First-principles data

AgYF4 (No. 123) by DFT-HSE06 (remark: doubtful) -> mh* (harmonic average over directions) 6.559 m0
MgMo5Te8 (No. 216) by DFT-r2SCAN (remark: doubtful: the gap is so narrow that the bands may be inverted) -> mh* (harmonic average over directions) 1.367 m0
C2H7N3S2 (No. 2) by r2SCAN+rVV10 (remark: doubtful) -> mh* (harmonic average over directions) 4.653 m0
BaTiSn2O6 (No. 99) by OFR2 (remark: doubtful: it relaxed to a cell whose proportions differ from the given one's by over 8%) -> mh* (harmonic average over directions) 0.677 m0
CsRbSn2O3 (No. 166), +1.2% shear strain between [1-100] and [0001] by DFT (LDA) -> mh* (harmonic average over directions) 0.165 m0, strain energy per atom 0.180 meV per atom, τ 0.210 GPa
C4H6N2O4 (No. 2), at 1 GPa by TASK (remark: doubtful) -> mh* (harmonic average over directions) 3.275 m0
demicheleite-(Br) (BiSBr) (Pnma), +3.6% biaxial strain in the (010) plane by DFT (LDA) (remark: doubtful) -> mh* (harmonic average over directions) 1.409 m0
C10H8ClP3 (No. 2) by r2SCAN+rVV10 -> mh* (harmonic average over directions) 1.888 m0
NaS (No. 64) by DFT-PBEsol (remark: doubtful: it relaxed to a cell whose proportions differ from the given one's by over 8%) -> mh* (harmonic average over directions) 1.399 m0
Ba4Ca2SnGeTe8 (No. 12), +3% shear strain between [001] and [010] by DFT (LDA) (remark: doubtful) -> mh* (harmonic average over directions) 0.830 m0
RbCaH3 (Pm-3m), +1.6% biaxial strain in the (001) plane by DFT-r2SCAN (remark: doubtful) -> mh* (harmonic average over directions) 1.764 m0
CsSe3 (No. 2) by DFT (LDA) -> mh* (harmonic average over directions) 2.001 m0